Computed values

## tetragonal lithium gallium telluride (space group P4̄m2), (112) surface
band alignment (HSE06, as a correction to r2SCAN+rVV10) results
remark: about 0.9 eV less on a face of like energy
HSE06 limiting driving force for water splitting at pH 7 on the most stable surface: -0.24 eV

## monoclinic tin niobium oxide (Sn₂Nb₂O₇) (space group Pc), (010) surface
r²SCAN results
surface energy: 0.37 J m⁻²